Computed values

SmEr3S6 in P21/m, no. 11 by r2SCAN => electron Frohlich coupling 1.56, electron polaron binding 59 meV, electron polaron mass 0.97 m_e, hole Frohlich coupling 1.67, hole polaron binding 64 meV, hole polaron mass 1.1 m_e